First-principles data

aqueous Si-N acid hydrolysis of Si(NHSiH₃)₃-NH₂ (SiN cluster model) with H₃O⁺ (3 additional explicit water molecules, 1 M etchant, associative mechanism) was studied in ωB97M-V/SMD//B3LYP-D4 (remark: this method missed its lab check), where its reactant-complex free energy at 25 °C, referenced to the free reactants equals -14.0 kJ/mol, its ΔG‡(TS1) vs. separated reactants (Si–O formation, 25 °C) equals 15.3 kJ/mol, its ΔG(INT) vs. separated reactants (adduct, 25 °C) equals 1.5 kJ/mol, its free-energy change from the separated reactants to the second transition state (Si–N bond scission accompanied by hydrogen transfer) at 25 °C equals 16.7 kJ/mol and its free energy of the product complex with respect to the isolated reactants at 25 °C equals -71.3 kJ/mol. Within PBEsol ΔSCF on HSE06 geometries, a Si atom (bonded to 2 O at 1.62 to 1.64 Å and 2 Si at 2.31 to 2.42 Å; 0.1 Å into the amorphous SiO2 from the interface) in a stack of SiO2 on Si(001) (model 2) (remark: atoms' shifts narrowly missed their lab check; one small model of the interface; the frozen core made Si's shifts 12% too large in test molecules; includes this model's interface dipole) is found to have a silicon 2p binding energy minus its average over the interior of the Si layer of 1.66 eV, a Si 2p BE shift due to initial-state effects, relative to the average BE inside the Si of 0.85 eV and a final-state screening component of the Si 2p XPS shift from the mean line in the bulk-like region of the Si of 0.81 eV. Within RPBE//rev-vdW-DF2, the decomposition of surface-bound COOH to surface-bound CO₂ and hydrogen adatom on Mo(111) (remark: not checked against measurements) is found to have a reaction energy relative to isolated adsorbed species, without coadsorbate interactions of -1.08 eV. gaseous Ge(NH2)3 (name: triamidogermanium) was studied in ωB97M-V//ωB97X-D3(BJ) (remark: not checked against measurements), where its vertical ionization potential equals 7.31 eV, its adiabatic IE equals 6.03 eV, its vertical electron affinity EA_v equals 0.80 eV, its adiabatic electron affinity (EA_a) equals 1.54 eV and its vertical detachment energy of the anion equals 2.07 eV. an N dangling bond (backed by two Si and one Al) with Se in place of the N near the interface of Si3N4 on the polar faces of Al0.25Ga0.75N (1.1 Å into the amorphous Si3N4 from interface 1, the metal face, (0001), of Al0.25Ga0.75N against Si3N4) was studied in r2SCAN (remark: one site in one model; not checked against measurements), where its passivation reaction energy (negative if exothermic) exchanging atoms with trigonal Se and N2 molecules (Fermi level at mid-gap of Al0.25Ga0.75N) equals 0.96 eV. Within HSE06 on r2SCAN geometries, an O atom (bonded to 2 In, 1 Ga and 1 Zn at 1.93 to 2.35 Å) in amorphous In-Ga-Zn oxide (In:Ga:Zn = 5:1:6) (defect-free, quenched sample 1) (remark: such values missed their lab check; a learned potential made the glass) is found to have a ¹⁷O NMR quadrupolar coupling parameter C_Q of 3.44 MHz. Ge1 Y1 Zn1 (No. 194) (r²SCAN geometry) was studied in LAK + Boltzmann transport with a constant mean free path (remark: the same calculation in r2SCAN missed its lab check; the mean Hall coefficient's sign depends on the scattering that is assumed), where its ordinary R_H at 295 K (H ∥ a, low-field limit, negative if electron-like) equals -6.53 ×10⁻¹⁰ m³/C, its ordinary weak-field Hall coefficient at 295 K with the field along the c axis (negative for electron-like carriers) equals -3.46 ×10⁻¹⁰ m³/C and its orientationally averaged weak-field ordinary Hall coefficient at 295 K equals -5.51 ×10⁻¹⁰ m³/C. Within r2SCAN+rVV10, monoclinic P21/c HfO₂ with 3.12% cation-site Ni doping and 1.56% of O sites vacant for charge compensation (zero pressure, one Hf₃₁NiO₆₃ SQS) is found to have a β of 99.3 degrees, a cell volume normalized per cation site of 34.21 Å^3 and a N↑ − N↓ spin moment per cell, starting from parallel spins of 2 μB. Within RPBE on rescaled r2SCAN geometries, an unsupported nanowire of diameter 0.49 nm with its axis along [110], made of Al1 Ru1 (No. 221) (6-atom Al₃Ru₃ repeat unit, axial transport at 300 K) (remark: not checked against measurements; partly reconstructed from the ideal cut; functionals differ widely on its moments; its moments gain little, and may vanish with more k-points; another spin state competes) is found to have a ballistic conductance G with a rigid -0.2 eV shift of the Fermi level of 1.96 G₀, a ballistic conductance G with a rigid -0.1 eV shift of the Fermi level of 1.12 G₀, a ballistic conductance G with a rigid +0.1 eV shift of the Fermi level of 0.806 G₀ and a ballistic conductance G with a rigid +0.2 eV shift of the Fermi level of 1.46 G₀. Within LAK on r2SCAN geometries, an O atom (bonded to 2 In, 1 Ga and 1 Zn; 3.35 Å from the defect) at an O vacancy holding one H (charge +1; as H on metal; the missing O was bonded to 2 In, 1 Ga and 1 Zn; nearest metals Ga at 1.8 Å, In at 2.2 Å, In at 2.3 Å, Zn at 2.4 Å and In at 3.6 Å) in amorphous InGaZnO4 (cooled at 270 K/ps) (remark: such values missed their lab check; a learned potential made the glass) is found to have a ¹⁷O NMR quadrupolar coupling parameter C_Q of 0.66 MHz. Within r2SCAN+rVV10, a surface Cu atom (bonded to 9 Cu, and to 2 Si of the adsorbate; 0.1 Å above the adsorbate-free surface's top heavy atom; one of 2 alike) beside intact adsorbed Si3H8 on clean Cu(111) surface (adsorbed at an areal density of 1.14/nm²) (remark: partly dissociated, with a bond stretched by over 18%) is found to have a length of the shortest copper–copper bond of 2.50 angstrom, a longest Cu-Cu bond distance of 2.66 angstrom, a length of the shortest copper–silicon bond to the adsorbate of 2.30 angstrom and a maximum Cu–Si bond distance to the adsorbate of 2.36 angstrom. Within rev-vdW-DF2//r2SCAN+rVV10, the etch step (*Ge)2SiF2 + HF(g) → (*Ge)SiF3 + *GeH (HF breaking the Si-Ge back bond; once the site has reacted with 1 F2; Ge in place of two of the site's Si neighbours) on Si(100)-(2×1) slab fully F-capped at the dimers, one F per dimer atom (lateral cell area of 1.18 nm²) (remark: r2SCAN+rVV10 missed its lab check on barriers) is found to have a forward activation barrier starting from the adsorbed reactant of 1.27 eV, a transition-state energy relative to the separated reactants of 1.00 eV, a backward reaction barrier of 1.96 eV and an overall barrier height, max(E_j − E_i) for state j after state i of 1.27 eV.